{"formula": "Y3Ag3Ga8(123) surface", "sg": "Immm", "xc": "PBEsol", "E_surf [J/m²]": 1.12}
{"formula": "RhGa15Ge4Sb8Te4(51-1) surface", "sg": "Cm", "xc": "r²SCAN+rVV10", "E_surf [J/m²]": 0.72}
{"formula": "Y2ZnGe3", "sg": "Pnma", "xc": "r²SCAN", "shear modulus of elasticity [GPa]": 52, "Young's modulus (Y) [GPa]": 128}
{"formula": "Ca2Ge3O8", "sg": "C2/m", "xc": "r²SCAN", "magnetic moment [μ_B/atom]": 0.00}
{"formula": "Zr5O2", "sg": "C2/c", "xc": "r²SCAN", "volume per atom [Å³ per atom]": 17.1}
{"formula": "CuCd2GaTe4", "sg": "I-42m", "xc": "r²SCAN+rVV10", "formation energy from the elements [eV atom⁻¹]": -0.40}
{"formula": "Sc2MgO", "sg": "P63/mmc", "xc": "r²SCAN", "bulk modulus K [GPa]": 83}
{"formula": "YAl2(112) surface", "sg": "I41/amd", "xc": "r²SCAN", "workfunction [eV]": 4.13}
{"formula": "antiperovskite Sr3SnO(110) surface", "xc": "RPBE", "adsorption energy of atomic hydrogen at the GGA-RPBE level [eV]": -0.34}
{"formula": "Mg2GeO4", "sg": "Fd-3m", "xc": "r²SCAN+rVV10", "magnetic moment [μ_B/atom]": 0.00}
{"formula": "InAlN2", "sg": "P3m1", "case": "(01-13) surface", "xc": "r²SCAN", "remark": "may be polar", "E_surf [J/m²]": 1.93}
{"formula": "La2InO2(105) surface", "sg": "I4/mmm", "xc": "r²SCAN", "E_surf [J/m²]": 0.74}
{"formula": "GdVO4", "sg": "I41/amd", "xc": "HSE06", "calculated min. direct gap [eV]": 4.52}
{"formula": "TlPm4Te3", "sg": "Cmmm", "case": "neutral vacancy on the Tl sublattice (VTl), at the Tl-rich extreme", "xc": "r²SCAN+rVV10", "formation energy E_f [eV]": 2.13}
{"formula": "chalcopyrite CdGeP2", "sg": "I-42d", "xc": "a search for surface states (r²SCAN)", "remark": "may differ on a face or cut of like energy", "calculated extent of unoccupied surface states into the band gap [eV]": 0.32, "calculated extent of occupied surface states into the band gap [eV]": 0.00, "calculated total in-gap energy width of surface states [eV]": 0.32}
{"formula": "CuZnZrTe3", "sg": "C2/m", "xc": "r²SCAN+rVV10", "calculated energy gap [eV]": 0.00}
{"formula": "La2Sc3Ga4(031) surface", "sg": "P21/c", "xc": "r²SCAN+rVV10", "E_surf [J/m²]": 1.42}
{"formula": "Bi8MoAs7S24", "sg": "P1", "xc": "r²SCAN+rVV10", "formation energy from the elements [eV atom⁻¹]": -0.28}
{"formula": "Ba3Rh4Sn4", "sg": "I-43m", "case": "(110) surface", "xc": "r²SCAN", "workfunction [eV]": 2.24}
{"formula": "La3AlO6", "sg": "Cmc21", "case": "ion: O, by: vacancy, directions: 1", "xc": "a search for hops corrected in HSE06 (with a learned potential, which alone relaxed some or all structures)", "remark": "here with no correction for the supercell's size", "V_O hopping barrier E_mig for the easiest percolating pathway at the HSE06 level [eV]": 0.64}
{"formula": "Zr6P2O", "sg": "C2/m", "xc": "LDA", "shear modulus of elasticity [GPa]": 76, "Young's modulus (Y) [GPa]": 198}
{"formula": "CoSn4", "sg": "Ccce", "xc": "r²SCAN", "volume per atom [Å³ per atom]": 22.4}
{"formula": "AgNO3", "sg": "R3m", "xc": "HSE06", "electron Fermi-surface complexity factor calculated with the HSE06 hybrid functional": 1.5, "HSE06 conduction-band effective mass in the light-mass direction [m_e]": 0.69, "HSE06 electron effective mass along the heaviest direction [m_e]": 4.78, "minimum vertical separation between the two lowest conduction bands near the CBM (HSE06) [eV]": 2.85, "assured electron Fermi-surface complexity factor N_v*K* at the HSE06 level": 1.5, "assured HSE06 electron DOS effective mass [m_e]": 1.27}
{"formula": "CuGeSiP3", "sg": "Cm", "xc": "LDA", "magnetic moment [μ_B/atom]": 0.00}
{"formula": "NbVP(001) surface", "sg": "Pnma", "xc": "r²SCAN", "E_surf [J/m²]": 2.48}
{"formula": "ZnTi3N2", "sg": "P63/mmc", "case": "dilute-limit F incorporation", "xc": "r²SCAN", "solution energy of F on the N site [eV]": -2.58, "ΔH_sol(F on N site) at saturation [eV]": 2.11, "misfit volume of substitutional fluorine on the nitrogen sublattice [Å^3]": 1.0}
{"formula": "TaPd12In3", "sg": "P4/mmm", "case": "(114) surface", "xc": "r²SCAN", "E_surf [J/m²]": 1.46}
{"formula": "Al3Hf16N12Cl", "sg": "P63/mmc", "case": "spin polarisation off", "xc": "r²SCAN", "mass density [g/cm3]": 12.01, "cohesive energy E_c [eV atom⁻¹]": 6.84, "DOS(E_F) [per eV per atom]": 0.196}
{"formula": "Ce4OsGa", "sg": "C2/c", "xc": "r²SCAN+rVV10", "volume per atom [Å³ per atom]": 23.5}
{"formula": "Cu2CdSiSe3S(230) surface", "sg": "Pmn21", "xc": "r²SCAN+rVV10", "remark": "perhaps lowered by a distortion", "E_surf [J/m²]": 0.45}
{"formula": "Ni", "sg": "Fm-3m", "experimental value": "density = 8.9 g/cm³ (fcc, 298 K), cohesive energy = 4.46 eV per atom", "xc": "r²SCAN+rVV10", "mass density [g/cm3]": 9.36, "energy above the convex hull of competing phases [meV/atom]": 0, "cohesive energy E_c [eV atom⁻¹]": 4.91, "DOS(E_F) [per eV per atom]": 1.16}
{"formula": "CdZn2Te2S", "sg": "Cmc21", "xc": "r²SCAN+rVV10", "shear modulus of elasticity [GPa]": 22, "Young's modulus (Y) [GPa]": 59}